Compound	Case	Functional	Remark	Result
SiH(NMe2)3 adsorbed on bare α-Al2O3(0001)	intact molecule, surface coverage 0.73 nm^-2	r²SCAN+rVV10	-	shortest bond from adsorbate N to surface Al 2.02 Å; largest change in Si-N bond length on adsorption 0.134 Å; largest change in C-N bond length on adsorption 0.057 Å; largest change in C-H bond length on adsorption 0.015 Å
amorphous In-Ga-Zn-O (In:Ga:Zn = 3:1:2)	Zn atom (bonded to 4 O; 3.64 Å from the defect) at an O vacancy (charge +2; the missing O was bonded to 1 In, 1 Ga and 2 Zn; nearest metals Zn at 2.3 Å, In at 2.7 Å, Zn at 2.7 Å, Ga at 2.9 Å and Ga at 3.3 Å)	HSE06 on r²SCAN geometries	such values missed their lab check; a learned potential made the glass	quadrupole coupling C_Q of ⁶⁷Zn -19.5 MHz
O-deficient orthorhombic Pca2_1 HfO2 with uncompensated vacancies on 1.56% of the O sites	(111) thin film biaxially strained by 0%, Hf32O63 simulation cell	r²SCAN+rVV10	-	effective coordination number of Hf 6.7; mean bond length of Hf 2.130 Å; effective coordination number of O 3.4; mean bond length of O 2.129 Å
the reaction 3 Rh(acac)(CO)2(g) + 8 SiH3Cl(g) → Rh3Si4(s) + 3 CH3CCH(g) + 4 SiCl2(g) + 3 CH2CO(g) + 6 CO(g) + 21/2 H2(g) + 3 H2O(g)	acac: acetylacetonate	r²SCAN+rVV10//rev-vdW-DF2	this method missed its lab check, putting depositions too far uphill	electronic reaction energy 15.06 eV; reaction free energy with each gas at 1 bar (200 °C) 1.41 eV; reaction free energy with each gas at 1 bar (300 °C) -1.16 eV; reaction free energy with each gas at 1 bar (400 °C) -3.72 eV